Calculated properties

SOGGA gives a (100) surface slab of CaZn2Al2 (ca. 8 Å thick, outermost aluminum exchanged for silicon) a work function of 3.90 eV.

HSE06 predicts that the (100) surface of Pd4Ge in Cmmm, no. 65 (4.0 Å thick film) has a work function of 4.79 eV.

r2SCAN predicts that the (100) surface of LaAg2Sn2 in I4/mmm (4.5 Å film) has a work function of 4.07 eV.

HSE06 predicts that the (100) surface of AgCuZn2 in I-4m2, no. 119 (5.6 Å thick film) has a work function of 4.29 eV.

r2SCAN gives the (0001) surface of VCo2Ni in R-3m (6.0 Å film) (remark: doubtful) a work function of 5.08 eV.

HSE06 predicts that the (100) surface of BaAg2GaGe in P4/nmm, no. 129 (9.1 Å thick film) has a work function of 3.53 eV.

PBEsol predicts that the (110) surface of MgAgSn in F-43m, no. 216 (18.2 Å thick film) has a work function of 4.28 eV.

r2SCAN predicts that the (001) surface of LaZr2Sn in Cmcm, no. 63 (8.8 Å thick film) has a work function of 3.32 eV.

r2SCAN predicts that the (100) surface of Ir8Cu in I4/mmm, no. 139 (8.1 Å thick film) has a work function of 4.86 eV.

HSE06 gives the (110) surface of MgTaIrZn in F-43m, no. 216 (13.3 Å thick film) a work function of 4.33 eV.

r2SCAN+rVV10 predicts that the (110) surface of In3Se2S2 in C2/m, no. 12 (3.7 Å thick film) has a work function of 5.33 eV.

optB88-vdW gives the (100) surface of Ti2PdSi2 in P4/mbm, no. 127 (9.3 Å thick film) a work function of 3.90 eV.

r2SCAN gives the (100) surface of La2Ru2Al in Immm, no. 71 (4.0 Å thick film) a work function of 2.77 eV.

r2SCAN+D3(BJ) predicts that the (11-20) surface of AgSb3 in R-3m, no. 166 (12.6 Å thick film) has a work function of 4.50 eV.

SOGGA predicts that the (11-20) surface of RhCu2Al3 in P-3m1, no. 164 (4.2 Å thick film) has a work function of 4.77 eV.

PBEsol gives the (100) surface of Sr2Ag2Ga in C2/c, no. 15 (5.0 Å thick film) a work function of 2.49 eV.